{"formula": "amorphous In-Ga-Zn oxide (In:Ga:Zn = 1:3:2)", "case": "O atom (bonded to 2 Ga and 2 Zn; to 1 Ga and 2 Zn without the defect; 3.88 Å from the defect) at interstitial H (charge -1; as a hydroxyl; nearest metals Ga at 2.5 Å, Zn at 2.5 Å, Zn at 2.6 Å, Ga at 2.7 Å and In at 2.9 Å)", "xc": "HSE06 on r2SCAN geometries", "remark": "such values missed their lab check; a learned potential made the glass; metals trap two of the electrons, and in HSE06 such forms are almost never as stable as charge +1; includes a lasting rearrangement of the glass", "quadrupole coupling C_Q of ¹⁷O [MHz]": 2.89}
{"formula": "amorphous In-Ga oxide (In:Ga = 3:1)", "case": "O atom (bonded to 4 In; 2.99 Å from the defect) at an O vacancy (charge +2; the missing O was bonded to 4 In; nearest metals In at 2.2 Å, In at 2.4 Å, In at 2.7 Å, In at 2.7 Å and In at 3.3 Å)", "xc": "r²SCAN", "remark": "such values missed their lab check; a learned potential made the glass; includes a lasting rearrangement of the glass", "quadrupole coupling C_Q of ¹⁷O [MHz]": -3.76, "field-gradient asymmetry η": 0.70}
{"formula": "non-crystalline In–Ga–Zn oxide with [In]:[Ga]:[Zn] = 10:1:1", "case": "O atom (bonded to 3 In and 1 Ga; 2.51 Å from the defect) at an O vacancy with one H 2.5 Å away (charge -1; as H on metal; the missing O was bonded to 2 In and 1 Ga; the metals nearest to the vacant site are In at 1.4 Å, Ga at 1.6 Å, In at 2.2 Å, In at 3.2 Å and In at 3.5 Å)", "xc": "LAK on r2SCAN geometries", "remark": "such values missed their lab check; a learned potential made the glass; metals trap two of the electrons, and in HSE06 such forms are almost never as stable as charge +1; the sign means little, as η is near 1", "quadrupole coupling C_Q of ¹⁷O [MHz]": -2.51}
{"formula": "amorphous indium zinc oxide with an atomic In:Zn ratio of 1:5", "case": "O atom (bonded to 1 In and 3 Zn at 1.95 to 2.16 Å), defect-free, melt-quenched sample 3", "xc": "r2SCAN with semicore states", "remark": "such values missed their lab check; a learned potential made the glass", "quadrupole coupling C_Q of ¹⁷O [MHz]": 1.26}
{"formula": "non-crystalline In–Ga–Zn oxide with [In]:[Ga]:[Zn] = 3:1:1", "case": "O atom (bonded to 2 In and 2 Zn at 1.95 to 2.22 Å), defect-free, melt-quenched sample 7", "xc": "r2SCAN with semicore states", "remark": "such values missed their lab check; a learned potential made the glass; the sign means little, as η is near 1", "quadrupole coupling C_Q of ¹⁷O [MHz]": -2.47}
{"formula": "non-crystalline In–Ga–Zn oxide with [In]:[Ga]:[Zn] = 5:1:3", "case": "O atom (bonded to 2 In and 2 Zn; 3.69 Å from the defect) at an O vacancy (charge 0; the missing O was bonded to 2 In and 2 Zn; nearest metals Zn at 1.6 Å, Zn at 1.7 Å, In at 2.0 Å, In at 2.3 Å and Ga at 3.3 Å)", "xc": "r²SCAN", "remark": "such values missed their lab check; a learned potential made the glass; the structure isn't a minimum in HSE06; the sign means little, as η is near 1", "quadrupole coupling C_Q of ¹⁷O [MHz]": -1.16, "field-gradient asymmetry η": 0.96}
{"formula": "amorphous indium gallium oxide with an atomic In:Ga ratio of 1:1", "case": "O atom (bonded to 2 In and 1 Ga at 1.81 to 2.17 Å), defect-free, melt-quenched sample 6", "xc": "r2SCAN with semicore states", "remark": "such values missed their lab check; a learned potential made the glass", "quadrupole coupling C_Q of ¹⁷O [MHz]": 4.66}
{"formula": "non-crystalline In–Ga–Zn oxide with [In]:[Ga]:[Zn] = 2:3:1", "case": "O atom (bonded to 3 Ga; 2.95 Å from the defect) at an O vacancy holding one H (charge +1; as H on metal; the missing O was bonded to 1 In and 2 Ga; nearest metals Ga at 1.8 Å, In at 2.2 Å, Ga at 2.5 Å, Ga at 3.4 Å and Ga at 3.8 Å)", "xc": "HSE06 on r2SCAN geometries", "remark": "such values missed their lab check; a learned potential made the glass", "quadrupole coupling C_Q of ¹⁷O [MHz]": 5.99}
{"formula": "amorphous In-Zn oxide (In:Zn = 2:1)", "case": "O atom (bonded to 4 In at 2.08 to 2.22 Å), defect-free, quenched sample 6", "xc": "r2SCAN with semicore states", "remark": "such values missed their lab check; a learned potential made the glass", "quadrupole coupling C_Q of ¹⁷O [MHz]": 1.72}
{"formula": "amorphous indium zinc oxide with an atomic In:Zn ratio of 5:1", "case": "O atom (bonded to 1 In and 3 Zn; 3.29 Å from the defect) at an O vacancy (charge +2; the missing O was bonded to 2 In and 1 Zn; nearest metals Zn at 2.1 Å, In at 2.5 Å, In at 2.5 Å, Zn at 2.6 Å and In at 3.4 Å)", "xc": "HSE06 on r2SCAN geometries", "remark": "such values missed their lab check; a learned potential made the glass", "quadrupole coupling C_Q of ¹⁷O [MHz]": 1.18}
{"formula": "non-crystalline In–Ga–Zn oxide with [In]:[Ga]:[Zn] = 1:4:1", "case": "O atom (bonded to 2 In and 1 Ga at 1.86 to 2.16 Å), defect-free, melt-quenched sample 7", "xc": "LAK on r2SCAN geometries", "remark": "such values missed their lab check; a learned potential made the glass", "quadrupole coupling C_Q of ¹⁷O [MHz]": 5.11}
{"formula": "amorphous gallium zinc oxide with an atomic Ga:Zn ratio of 1:2", "case": "O atom (bonded to 1 Ga and 2 Zn; to 1 Ga and 3 Zn without the defect; 2.89 Å from the defect) at an O vacancy (charge 0; the missing O was bonded to 1 Ga and 3 Zn; nearest metals Zn at 1.4 Å, Zn at 1.8 Å, Zn at 1.8 Å, Ga at 3.2 Å and Zn at 3.2 Å)", "xc": "r²SCAN", "remark": "such values missed their lab check; a learned potential made the glass; includes a lasting rearrangement of the glass; the sign means little, as η is near 1", "quadrupole coupling C_Q of ¹⁷O [MHz]": 3.87, "field-gradient asymmetry η": 0.99}
{"formula": "amorphous In-Zn oxide (In:Zn = 1:1)", "case": "O atom (bonded to 2 In and 2 Zn at 1.96 to 2.22 Å), defect-free, quenched sample 6", "xc": "LAK on r2SCAN geometries", "remark": "such values missed their lab check; a learned potential made the glass; the sign means little, as η is near 1", "quadrupole coupling C_Q of ¹⁷O [MHz]": 1.88}
{"formula": "amorphous indium gallium oxide with an atomic In:Ga ratio of 1:2", "case": "O atom (bonded to 2 In and 1 Ga; 3.26 Å from the defect) at an O vacancy holding one H (charge +1; as H on metal; the missing O was bonded to 1 In and 2 Ga; nearest metals Ga at 1.9 Å, In at 2.3 Å, Ga at 2.5 Å, Ga at 2.8 Å and Ga at 3.5 Å)", "xc": "HSE06 on r2SCAN geometries", "remark": "such values missed their lab check; a learned potential made the glass; the sign means little, as η is near 1", "quadrupole coupling C_Q of ¹⁷O [MHz]": 4.43}
{"formula": "amorphous InGaZnO₄ cooled from the melt at 270 K/ps", "case": "O atom (bonded to 2 In and 1 Ga; 3.28 Å from the defect) at an O vacancy with one H 3.0 Å away (charge -1; as H on metal; the missing O was bonded to 1 In, 1 Ga and 1 Zn; the metals nearest to the vacant site are Zn at 1.6 Å, In at 2.0 Å, Ga at 2.5 Å, Zn at 3.1 Å and Zn at 3.5 Å)", "xc": "r²SCAN", "remark": "such values missed their lab check; a learned potential made the glass; it may ionize in a larger cell; metals trap two of the electrons, and in HSE06 such forms are almost never as stable as charge +1; includes a lasting rearrangement of the glass", "quadrupole coupling C_Q of ¹⁷O [MHz]": 4.26, "field-gradient asymmetry η": 0.25}
{"formula": "non-crystalline In–Ga–Zn oxide with [In]:[Ga]:[Zn] = 4:1:1", "case": "O atom (bonded to 2 In and 1 Zn; 2.99 Å from the defect) at an O vacancy (charge +2; the missing O was bonded to 2 In and 1 Ga; nearest metals In at 2.0 Å, Ga at 2.1 Å, In at 2.7 Å, Zn at 3.1 Å and Ga at 3.1 Å)", "xc": "r²SCAN", "remark": "such values missed their lab check; a learned potential made the glass", "quadrupole coupling C_Q of ¹⁷O [MHz]": 4.00, "field-gradient asymmetry η": 0.24}
{"formula": "non-crystalline In–Ga–Zn oxide with [In]:[Ga]:[Zn] = 1:1:4", "case": "O atom (bonded to 1 In and 2 Ga; 3.22 Å from the defect) at interstitial H (charge -1; as a hydroxyl; nearest metals Ga at 2.4 Å, Ga at 2.6 Å, Ga at 2.6 Å, Zn at 2.7 Å and Zn at 2.8 Å)", "xc": "LAK on r2SCAN geometries", "remark": "such values missed their lab check; a learned potential made the glass; it may ionize in a larger cell; metals trap two of the electrons, and in HSE06 such forms are almost never as stable as charge +1; includes a lasting rearrangement of the glass", "quadrupole coupling C_Q of ¹⁷O [MHz]": 4.36}
{"formula": "amorphous In-Ga-Zn oxide (In:Ga:Zn = 2:1:3)", "case": "O atom (bonded to 1 In and 2 Ga; 2.56 Å from the defect) at interstitial H (charge -1; as a hydroxyl; nearest metals Zn at 2.5 Å, Zn at 2.6 Å, In at 2.8 Å, Ga at 3.0 Å and In at 3.2 Å)", "xc": "HSE06 on r2SCAN geometries", "remark": "such values missed their lab check; a learned potential made the glass; it may ionize in a larger cell; metals trap two of the electrons, and in HSE06 such forms are almost never as stable as charge +1; includes a lasting rearrangement of the glass", "quadrupole coupling C_Q of ¹⁷O [MHz]": 5.22}
{"formula": "non-crystalline In–Ga–Zn oxide with [In]:[Ga]:[Zn] = 1:2:1", "case": "O atom (bonded to 2 In and 2 Zn at 2.00 to 2.33 Å), defect-free, melt-quenched sample 6", "xc": "LAK on r2SCAN geometries", "remark": "such values missed their lab check; a learned potential made the glass", "quadrupole coupling C_Q of ¹⁷O [MHz]": 1.49}
{"formula": "non-crystalline In–Ga–Zn oxide with [In]:[Ga]:[Zn] = 3:2:1", "case": "O atom (bonded to 2 In and 2 Zn; 3.81 Å from the defect) at an O vacancy holding one H (charge +1; as H on metal; the missing O was bonded to 2 In, 1 Ga and 1 Zn; nearest metals In at 2.0 Å, In at 2.1 Å, Ga at 2.7 Å, Zn at 2.9 Å and Zn at 3.0 Å)", "xc": "HSE06 on r2SCAN geometries", "remark": "such values missed their lab check; a learned potential made the glass", "quadrupole coupling C_Q of ¹⁷O [MHz]": 2.35}
{"formula": "amorphous In-Zn oxide (In:Zn = 1:2)", "case": "O atom (bonded to 2 In and 2 Zn; 3.34 Å from the defect) at an O vacancy (charge 0; the missing O was bonded to 2 In and 1 Zn; nearest metals Zn at 1.6 Å, In at 1.7 Å, In at 1.8 Å, In at 3.3 Å and Zn at 3.6 Å)", "xc": "HSE06 on r2SCAN geometries", "remark": "such values missed their lab check; a learned potential made the glass", "quadrupole coupling C_Q of ¹⁷O [MHz]": 1.71}
{"formula": "amorphous indium zinc oxide with an atomic In:Zn ratio of 1:3", "case": "O atom (bonded to 1 In and 3 Zn; 3.48 Å from the defect) at interstitial H (charge +1; as a hydroxyl; nearest metals Zn at 2.4 Å, In at 2.5 Å, Zn at 2.5 Å, In at 2.6 Å and Zn at 3.0 Å)", "xc": "HSE06 on r2SCAN geometries", "remark": "such values missed their lab check; a learned potential made the glass", "quadrupole coupling C_Q of ¹⁷O [MHz]": -1.71}
{"formula": "amorphous indium gallium oxide with an atomic In:Ga ratio of 2:1", "case": "O atom (bonded to 3 In and 1 Ga at 1.85 to 2.57 Å), defect-free, melt-quenched sample 5", "xc": "r2SCAN with semicore states", "remark": "such values missed their lab check; a learned potential made the glass", "quadrupole coupling C_Q of ¹⁷O [MHz]": -2.28}
{"formula": "Ga₂O₃ (amorphous)", "case": "O atom (bonded to 3 Ga; 3.93 Å from the defect) at interstitial H (charge -1; as a hydroxyl; nearest metals Ga at 2.3 Å, Ga at 2.3 Å, Ga at 2.4 Å, Ga at 2.5 Å and Ga at 2.9 Å)", "xc": "r²SCAN", "remark": "such values missed their lab check; a learned potential made the glass; metals trap two of the electrons; includes a lasting rearrangement of the glass", "quadrupole coupling C_Q of ¹⁷O [MHz]": 5.71, "field-gradient asymmetry η": 0.43}
{"formula": "amorphous indium gallium oxide with an atomic In:Ga ratio of 1:5", "case": "O atom (bonded to 2 In and 1 Ga; 3.04 Å from the defect) at an O vacancy (charge 0; the missing O was bonded to 1 In and 2 Ga; nearest metals Ga at 1.5 Å, In at 1.8 Å, Ga at 2.3 Å, Ga at 3.2 Å and Ga at 3.4 Å)", "xc": "LAK on r2SCAN geometries", "remark": "such values missed their lab check; a learned potential made the glass", "quadrupole coupling C_Q of ¹⁷O [MHz]": 4.02}
{"formula": "non-crystalline In–Ga–Zn oxide with [In]:[Ga]:[Zn] = 5:1:6", "case": "O atom (bonded to 3 In and 1 Ga at 1.89 to 2.26 Å), defect-free, melt-quenched sample 7", "xc": "r2SCAN with semicore states", "remark": "such values missed their lab check; a learned potential made the glass", "quadrupole coupling C_Q of ¹⁷O [MHz]": -1.81}
{"formula": "non-crystalline In–Ga–Zn oxide with [In]:[Ga]:[Zn] = 2:1:2", "case": "O atom (bonded to 4 In at 2.16 to 2.21 Å), defect-free, melt-quenched sample 6", "xc": "LAK on r2SCAN geometries", "remark": "such values missed their lab check; a learned potential made the glass", "quadrupole coupling C_Q of ¹⁷O [MHz]": 2.01}
{"formula": "amorphous Ga-Zn oxide (Ga:Zn = 2:1)", "case": "O atom (bonded to 2 Ga and 1 Zn at 1.82 to 2.12 Å), defect-free, quenched sample 5", "xc": "LAK on r2SCAN geometries", "remark": "such values missed their lab check; a learned potential made the glass; the sign means little, as η is near 1", "quadrupole coupling C_Q of ¹⁷O [MHz]": 4.38}
{"formula": "non-crystalline In–Ga–Zn oxide with [In]:[Ga]:[Zn] = 1:1:2", "case": "O atom (bonded to 2 In, 1 Ga and 1 Zn; 3.20 Å from the defect) at an O vacancy with one H 4.3 Å away (charge -1; as H on metal; the missing O was bonded to 2 In and 2 Zn; the metals nearest to the vacant site are In at 1.7 Å, Zn at 1.9 Å, Zn at 2.0 Å, Zn at 2.6 Å and Zn at 3.3 Å)", "xc": "r²SCAN", "remark": "such values missed their lab check; a learned potential made the glass; it may ionize in a larger cell; metals trap two of the electrons, and in HSE06 such forms are almost never as stable as charge +1; includes a lasting rearrangement of the glass", "quadrupole coupling C_Q of ¹⁷O [MHz]": 2.26, "field-gradient asymmetry η": 0.63}
{"formula": "amorphous In-Ga-Zn oxide (In:Ga:Zn = 1:3:6)", "case": "O atom (bonded to 2 Ga and 1 Zn; 2.97 Å from the defect) at an O vacancy with one H 3.7 Å away (charge -1; as H on metal; the missing O was bonded to 1 Ga and 3 Zn; the metals nearest to the vacant site are Ga at 1.3 Å, Ga at 1.7 Å, Zn at 2.3 Å, Zn at 3.3 Å and Zn at 3.4 Å)", "xc": "r²SCAN", "remark": "such values missed their lab check; a learned potential made the glass; metals trap two of the electrons, and in HSE06 such forms are almost never as stable as charge +1", "quadrupole coupling C_Q of ¹⁷O [MHz]": 4.53, "field-gradient asymmetry η": 0.65}
{"formula": "In₂O₃ (amorphous)", "case": "O atom (bonded to 4 In; 3.80 Å from the defect) at interstitial H (charge -1; as H on metal; nearest metals In at 1.9 Å, In at 2.1 Å, In at 2.9 Å, In at 3.3 Å and In at 3.4 Å)", "xc": "LAK on r2SCAN geometries", "remark": "such values missed their lab check; a learned potential made the glass; usually not the lowest form at this charge", "quadrupole coupling C_Q of ¹⁷O [MHz]": 2.12}
{"formula": "amorphous gallium zinc oxide with an atomic Ga:Zn ratio of 5:1", "case": "O atom (neighbours Ga at 1.93 Å (which has 5 O), Ga at 1.94 Å (4 O), Ga at 1.97 Å (3 O), Zn at 2.25 Å (6 O); 2.79 Å from the defect) at an O vacancy holding one H (charge -1; as H on metal; the missing O was bonded to 3 Ga; nearest metals Ga at 1.6 Å, Ga at 1.7 Å, Ga at 2.1 Å, Ga at 3.2 Å and Ga at 3.6 Å)", "xc": "r²SCAN", "remark": "such values missed their lab check; a learned potential made the glass; metals trap two of the electrons", "quadrupole coupling C_Q of ¹⁷O [MHz]": 2.08, "field-gradient asymmetry η": 0.65}